DFT results

We ran r2SCAN on Ag2Ga4Al [No. 166] and found that its intensity reflection coefficient at 450 nm is 82 %, its intensity reflection coefficient at 550 nm is 81 %, its intensity reflection coefficient at 633 nm is 81 % and its intensity reflection coefficient at 650 nm is 81 %.
We ran r2SCAN on NbFe4Ru [No. 216] and found that its intensity reflection coefficient at 450 nm is 59 %, its intensity reflection coefficient at 550 nm is 62 %, its intensity reflection coefficient at 633 nm is 59 % and its intensity reflection coefficient at 650 nm is 59 %.
When AgTi4S8 [No. 166] is calculated with r2SCAN, the intensity reflection coefficient at 450 nm is 24 %, the intensity reflection coefficient at 550 nm is 33 %, the intensity reflection coefficient at 633 nm is 36 % and the intensity reflection coefficient at 650 nm is 36 %.
We ran r2SCAN on Ba2Au2Ge [No. 12] and found that its intensity reflection coefficient at 450 nm is 36 %, its intensity reflection coefficient at 550 nm is 49 %, its intensity reflection coefficient at 633 nm is 52 % and its intensity reflection coefficient at 650 nm is 52 %.
When LaCuIn4 [No. 63] is calculated with r2SCAN, the intensity reflection coefficient at 450 nm is 62 %, the intensity reflection coefficient at 550 nm is 64 %, the intensity reflection coefficient at 633 nm is 67 % and the intensity reflection coefficient at 650 nm is 67 %.
We ran r2SCAN on Ba2Pt4AgGe3 [P-4m2] and found that its intensity reflection coefficient at 450 nm is 42 %, its intensity reflection coefficient at 550 nm is 53 %, its intensity reflection coefficient at 633 nm is 50 % and its intensity reflection coefficient at 650 nm is 50 %.
When LiCu2Si [No. 225] is calculated with r2SCAN, the intensity reflection coefficient at 450 nm is 41 %, the intensity reflection coefficient at 550 nm is 15 %, the intensity reflection coefficient at 633 nm is 64 % and the intensity reflection coefficient at 650 nm is 76 %.
When Y2ZnAl [No. 225] is calculated with r2SCAN, the intensity reflection coefficient at 450 nm is 54 %, the intensity reflection coefficient at 550 nm is 56 %, the intensity reflection coefficient at 633 nm is 54 % and the intensity reflection coefficient at 650 nm is 54 %.
We ran r2SCAN on PdPt2In2 [C2/c] and found that its intensity reflection coefficient at 450 nm is 44 %, its intensity reflection coefficient at 550 nm is 54 %, its intensity reflection coefficient at 633 nm is 60 % and its intensity reflection coefficient at 650 nm is 61 %.
When AgZn3Al4 [No. 12] is calculated with r2SCAN, the intensity reflection coefficient at 450 nm is 86 %, the intensity reflection coefficient at 550 nm is 85 %, the intensity reflection coefficient at 633 nm is 84 % and the intensity reflection coefficient at 650 nm is 84 %.
When Ti2MoZn [No. 123] is calculated with r2SCAN, the intensity reflection coefficient at 450 nm is 58 %, the intensity reflection coefficient at 550 nm is 59 %, the intensity reflection coefficient at 633 nm is 58 % and the intensity reflection coefficient at 650 nm is 58 %.
We ran r2SCAN on Sc4Au2ZnGa [No. 166] and found that its intensity reflection coefficient at 450 nm is 43 %, its intensity reflection coefficient at 550 nm is 41 %, its intensity reflection coefficient at 633 nm is 40 % and its intensity reflection coefficient at 650 nm is 39 %.
When ordered Ti2Hg0.5Cd0.5N [No. 187] is calculated with r2SCAN, the intensity reflection coefficient at 450 nm is 49 %, the intensity reflection coefficient at 550 nm is 53 %, the intensity reflection coefficient at 633 nm is 53 % and the intensity reflection coefficient at 650 nm is 54 %.
We ran r2SCAN on fluorite protactinium dioxide and found that its intensity reflection coefficient at 450 nm is 4 %, its intensity reflection coefficient at 550 nm is 33 %, its intensity reflection coefficient at 633 nm is 30 % and its intensity reflection coefficient at 650 nm is 49 %.
When AgAu6Zn6 [P6/mmm] is calculated with r2SCAN, the intensity reflection coefficient at 450 nm is 67 %, the intensity reflection coefficient at 550 nm is 74 %, the intensity reflection coefficient at 633 nm is 77 % and the intensity reflection coefficient at 650 nm is 77 %.
We ran r2SCAN on AlSnS2 [No. 166] and found that its intensity reflection coefficient at 450 nm is 33 %, its intensity reflection coefficient at 550 nm is 44 %, its intensity reflection coefficient at 633 nm is 44 % and its intensity reflection coefficient at 650 nm is 43 %.
We ran r2SCAN on YIrGa4 [No. 63] and found that its intensity reflection coefficient at 450 nm is 55 %, its intensity reflection coefficient at 550 nm is 58 %, its intensity reflection coefficient at 633 nm is 58 % and its intensity reflection coefficient at 650 nm is 58 %.
We ran r2SCAN on Y3Mg3Pd2Al [No. 189] and found that its intensity reflection coefficient at 450 nm is 54 %, its intensity reflection coefficient at 550 nm is 64 %, its intensity reflection coefficient at 633 nm is 62 % and its intensity reflection coefficient at 650 nm is 61 %.
We ran r2SCAN on SrRuPF [P4/nmm] and found that its intensity reflection coefficient at 450 nm is 37 %, its intensity reflection coefficient at 550 nm is 42 %, its intensity reflection coefficient at 633 nm is 41 % and its intensity reflection coefficient at 650 nm is 40 %.
We ran r2SCAN+rVV10 on Rb4AuBr7 [No. 12] and found that its intensity reflection coefficient at 450 nm is 7 %, its intensity reflection coefficient at 550 nm is 22 %, its intensity reflection coefficient at 633 nm is 31 % and its intensity reflection coefficient at 650 nm is 32 %.
We ran r2SCAN on Y2Pt4GaAl [P-3m1] and found that its intensity reflection coefficient at 450 nm is 45 %, its intensity reflection coefficient at 550 nm is 48 %, its intensity reflection coefficient at 633 nm is 56 % and its intensity reflection coefficient at 650 nm is 58 %.
When LaAuBi2 [No. 139] is calculated with r2SCAN+rVV10, the intensity reflection coefficient at 450 nm is 60 %, the intensity reflection coefficient at 550 nm is 61 %, the intensity reflection coefficient at 633 nm is 61 % and the intensity reflection coefficient at 650 nm is 60 %.
When TaNb6Ga [No. 200] is calculated with r2SCAN, the intensity reflection coefficient at 450 nm is 59 %, the intensity reflection coefficient at 550 nm is 62 %, the intensity reflection coefficient at 633 nm is 62 % and the intensity reflection coefficient at 650 nm is 63 %.
When MgZrIr2 [No. 225] is calculated with r2SCAN, the intensity reflection coefficient at 450 nm is 46 %, the intensity reflection coefficient at 550 nm is 36 %, the intensity reflection coefficient at 633 nm is 62 % and the intensity reflection coefficient at 650 nm is 65 %.